Calculated properties

With HISS, we obtain for a sheet of CaSn2O3 in Pnma, #62 (2-layer-thick film) an electron affinity of 2.80 eV.

Calculations on a neutral missing oxygen atom (next to 2 Nb) in LiBa3Nb2O9 in P-3m1, #164 (pure-element reservoirs, 45-atom supercell) with HSE06 (remark: doubtful: it includes the strain energy of another functional's geometry) yield a formation energy of -2.10 eV.

With r2SCAN, we obtain for a neutral Pd vacancy (site 4 of 5) in ScVPd14 in P4/mmm (32-atom cell) a mean outward shift of the defect site's first shell of neighbours of -0.047 Å and a largest shift of a host atom of 0.103 Å.

Calculations on zinc at the gallium position in AuCu2GaTe4 in I-42m, #121 (site fraction 1/4) with r²SCAN+SOC yield a density of states within about 0.4 eV of the Fermi level of 0.538 states/eV per atom.

Calculations on a (10-11) film of MgPd6Ga8 (about 12 Å thick (on the ordered crystal's own axes)) with HSEsol yield a work function of 4.54 eV.

Calculations on double perovskite Ca2CoTeO6 with PBEsol+DMFT yield a largest lasting moment of a d shell in the paramagnet of 2.858 μB and a largest instantaneous moment of a d shell of 2.884 μB.

With B1WC, we obtain for MgZn3Se2TeS in Cm, #8 a volume of 23.7 Å³/atom.

With vdW-DF, we obtain for the (001) surface of CrRh2 in I41/amd (22.6 Å film) a work function of 4.60 eV.